Ga3AlN3As in Pm, monoclinic
functional: LDA
density of states within about 0.2 eV of the Fermi energy: 0.063 states/eV per atom

Mg8In in I4/mmm, tetragonal
functional: r2SCAN
density of states within about 0.2 eV of the Fermi energy: 0.366 states/eV per atom

Ca3Zn in Pm-3m, cubic
functional: r2SCAN-L
density of states within about 0.2 eV of the Fermi energy: 1.171 states/eV per atom

LuZr4 in I4/m, on the lattice of ScZr4
functional: HSE06
density of states within about 0.2 eV of the Fermi energy: 1.145 states/eV per atom

ScNi2Pb in Fm-3m, cubic
functional: PBEsol
density of states within about 0.2 eV of the Fermi energy: 0.624 states/eV per atom
average vF: 3.999 10⁵ m/s
modulus of rigidity (Hill average): 44.83 GPa
Hill-averaged Young's modulus: 120.7 GPa
second-order elastic constant C11: 164.4 GPa
second-order elastic constant C12: 113.3 GPa

L12 MnNi3 in Pm-3m, -2% uniaxial strain along [110]
functional: LDA
density of states within about 0.2 eV of the Fermi energy: 1.061 states/eV per atom
average vF: 2.542 10⁵ m/s
spin polarisation near the Fermi level: 2.15 %
largest local magnetic moment (spin contribution): 3.361 μ_B
experiment: unstrained MnNi3 (Pm-3m): ordered moment = 3.2 μB (for Mn, ordered alloy)

TiRh2Cu in P4/mmm, tetragonal
functional: WC
density of states within about 0.2 eV of the Fermi energy: 0.934 states/eV per atom
average vF: 2.687 10⁵ m/s

RuPt in P4/mmm, tetragonal, on the lattice of FePt
functional: PBEsol
density of states within about 0.2 eV of the Fermi energy: 1.234 states/eV per atom
average vF: 5.307 10⁵ m/s

TaW2 in Cmcm, on the lattice of TaNb2
functional: SG4
density of states within about 0.2 eV of the Fermi energy: 0.483 states/eV per atom

Rh3In4 in Cmmm, orthorhombic
functional: OFR2
density of states within about 0.2 eV of the Fermi energy: 0.474 states/eV per atom

CrCo5 in P-62m, hexagonal, on the lattice of CrIr5
functional: HISS
density of states within about 0.2 eV of the Fermi energy: 0.264 states/eV per atom
spin polarisation near the Fermi level: 36.55 %
largest local magnetic moment (spin contribution): 3.855 μ_B

HfTiAl2 in P4/mmm, tetragonal, +4.5% shear strain between [001] and [110]
functional: WC+SOC
density of states within about 0.2 eV of the Fermi energy: 0.841 states/eV per atom
average vF: 3.907 10⁵ m/s

Hf3NbCN3 in Immm, on the lattice of Hf3ZrCN3
functional: HSE06
density of states within about 0.2 eV of the Fermi energy: 0.245 states/eV per atom

HfVCN in Pmn21, orthorhombic
functional: r2SCAN
density of states within about 0.2 eV of the Fermi energy: 0.296 states/eV per atom

FePdPt2 in P4/mmm, tetragonal, -0.75% uniaxial strain along [110]
functional: PBEsol
density of states within about 0.2 eV of the Fermi energy: 1.073 states/eV per atom
largest local magnetic moment (spin contribution): 3.248 μ_B
total energy per atom referenced to zero strain: 0.737 meV atom⁻¹
uniaxial stress σ (positive in tension): -2.285 GPa

SrMgZnGa2 in I-4m2, tetragonal, at 4 GPa
functional: vdW-DF3-opt1
density of states within about 0.2 eV of the Fermi energy: 0.402 states/eV per atom